Simulation summary

Q: What does EAM (force field) give for WMo (Imma)?
A: The average volume per atom is 15.9 Å^3/atom.

Task: estimate the PBEsol result for trigonal Fe5Mn (P-3m1) (+0.75% (0001) biaxial strain).
Answer: average volume per atom 10.9 Å^3/atom

In the lab, unstrained CdSe (P63mc) shows a band gap of 1.74 eV (300 K).
Task: estimate the PBE result for wurtzite CdSe (+1% [0001] uniaxial strain, lateral dimensions fixed).
Answer: computed band-gap energy 0.50 eV

Task: estimate the GFN1-xTB (tight binding) result for trigonal ordered W0.75Mo0.25S0.5Se1.5 (P3m1) (ε_[11-20] = -2.4%, uniaxial).
Answer: harmonic mean of the directional hole effective masses 0.871 m_e, ΔE vs. the undeformed cell 6.055 meV atom⁻¹ and applied uniaxial stress (σ > 0 for tension) -4.531 GPa

Task: estimate the PBEsol result for cubic TiNiPr2O6 (Fm-3m) (at 4 GPa).
Answer: average volume per atom 11.0 Å^3/atom

In the lab, unstrained TiO2 (phase not stated) shows a band gap of 3.2 eV (pure).
Task: estimate the GLLB-SC result for trigonal TiO2 (P3_221) (in the GeO2 lattice).
Answer: computed band-gap energy 5.96 eV

Task: estimate the PBE result for Ga3AlP2As2 (Pmm2) (+1% uniaxial strain along [001]).
Answer: longest Al bond length in the first coordination shell 2.464 angstrom and ⟨ε⊥⟩ -0.296 %

Q: What does LAK give for Li4TaIr3O8 (R-3m)?
A: The D(E) averaged from about 0.4 eV below to about 0.4 eV above EF is 0.215 states/eV per atom, the spin polarization near the Fermi level is 95.84 % and the highest spin magnetic moment among all atomic sites is 0.545 μB.

Experimentally, unstrained Ni (fcc, Fm-3m) has a saturation moment per atom of 0.616 μB (ground state, T = 0).
Q: What does revPBE give for hcp Ni (P63/mmc) (-1.5% biaxial strain in the (0001) plane)?
A: The net magnetic moment μ is 0.66 Bohr magnetons per atom.

When LaTiO3 (orthorhombic perovskite, Pbnm, Pnma) at ambient pressure is measured, the band gap is 0.2 eV.
Q: What does PBE give for LaTiO3 (P-3m1) (at 10 GPa)?
A: The computed band-gap energy is 0.00 eV.

Task: estimate the r2SCAN result for orthorhombic BiAgI4 (Imma) (applied [100]–[001] shear of +3%).
Answer: ΔE vs. the undeformed cell 0.703 meV atom⁻¹ and shear stress σs 0.187 GPa

Task: estimate the PBE+D3(BJ) result for InAuO (Cmme) (at 3 GPa).
Answer: D(E) averaged from about 0.2 eV below to about 0.2 eV above EF 0.083 states/eV per atom

Q: What does PBE give for Ga5AlN6 (P31m) (-1% uniaxial strain along [11-20])?
A: The ⟨ε⊥⟩ is 0.235 %.

Q: What does LDA give for SnZnO2 (P3m1) (at 12 GPa)?
A: The D(E) averaged from about 0.2 eV below to about 0.2 eV above EF is 0.173 states/eV per atom, the average electron speed at the Fermi level is 4.507 10⁵ m/s and the enthalpy difference with respect to the R-3m structure is 80.01 meV atom⁻¹.

Q: What does PET-OMat-S (machine-learned potential) give for zinc-blende AlP (-3% (110) biaxial strain)?
A: The average volume per atom is 20.1 Å^3/atom.

Q: What does SCAN give for a sheet of CrBr3?
A: The E_vac − E_CBM is 4.40 eV.

Q: What does PBE give for trigonal Sn3CGe2 (P3m1)?
A: The formation energy from the elements is 0.48 eV atom⁻¹.

Q: What does LDA give for trigonal Si2CGe (P3m1) (remark: doubtful: it includes the strain energy of another functional's geometry)?
A: The formation energy from the elements is 0.37 eV atom⁻¹.

Task: estimate the EAM (force field) result for cubic Al3Co (Pm-3m) (ε_[111] = -1.2%, uniaxial).
Answer: average volume per atom 14.3 Å^3/atom

Task: estimate the PBEsol+U result for cubic perovskite ZrPbO3.
Answer: computed band-gap energy 2.23 eV

Q: What does r2SCAN give for tetragonal Ru2Ca3O7 (I4/mmm)?
A: The net magnetic moment μ is 0.34 Bohr magnetons per atom.

When GaN (wurtzite, P63mc) is measured, the bulk modulus is 207 GPa (single crystal, X-ray diffraction).
Task: estimate the PBEsol result for zinc-blende GaN (F-43m).
Answer: B0 188 GPa

Q: What does PBE give for trigonal TiHf2N3 (P-3m1) (+1.5% (0001) biaxial strain)?
A: The average volume per atom is 11.2 Å^3/atom.

Q: What does PET-OMAD-S (machine-learned potential) give for rhombohedral Nb2CSi (R-3m)?
A: The stiffness matrix element C11 is 240.9 GPa, the stiffness matrix element C12 is 127.5 GPa, the stiffness matrix element C13 is 156.6 GPa, the stiffness matrix element C33 is 281.2 GPa and the stiffness matrix element C44 is -8.44 GPa.

Q: What does PET-OMAD-S (machine-learned potential) give for tetragonal NbScO4 (P-4m2)?
A: The average volume per atom is 10.4 Å^3/atom.

Q: What does PBEsol give for a sheet of C (+1.2% uniaxial strain in its plane, at right angles to a shortest lattice vector) (remark: without LO-TO splitting)?
A: The highest Γ-point phonon frequency is 1567 cm^-1.

Task: estimate the PBEsol result for orthorhombic Ir3PtGe2Si2 (Amm2).
Answer: D(E) averaged from about 0.2 eV below to about 0.2 eV above EF 0.508 states/eV per atom

Q: What does PET-OMat-S (machine-learned potential) give for hexagonal Ba3C (P6_3/mcm) (-1% (0001) biaxial strain)?
A: The ΔE vs. the undeformed cell is 0.887 meV atom⁻¹ and the average in-plane stress (σxx + σyy)/2 (tensile > 0) is -0.209 GPa.

Task: estimate the PET-OMat-S (machine-learned potential) result for orthorhombic ZnSiN2.
Answer: average volume per atom 10.6 Å^3/atom

Q: What does LDA give for L12 Ag3Au (Pm-3m) (on the lattice of Ag3In)?
A: The D(E) averaged from about 0.2 eV below to about 0.2 eV above EF is 0.266 states/eV per atom, the average electron speed at the Fermi level is 10.69 10⁵ m/s, the G_VRH is 28.73 GPa, the VRH Young's modulus is 79.18 GPa, the stiffness matrix element C11 is 130.7 GPa and the stiffness matrix element C12 is 97.06 GPa.

Task: estimate the GFN1-xTB (tight binding) result for Al2PAs (Ima2).
Answer: maximum zone-centre vibrational frequency of the computational cell 388.8 cm^-1 and ΔE relative to the P-4m2 configuration 1.270 meV atom⁻¹

Q: What does LDA give for a two-dimensional crystal of ordered HfTe0.5Se0.5S (remark: doubtful)?
A: The VBM depth below vacuum is 5.73 eV.